Calculated properties

tetragonal ordered W0.5Mo0.5O3 (space group P4mm, No. 99), ε_biax = +1.5% in the (001) plane by PBE (remark: without LO-TO splitting) → maximum zone-center phonon frequency (no LO-TO splitting) 933 cm⁻¹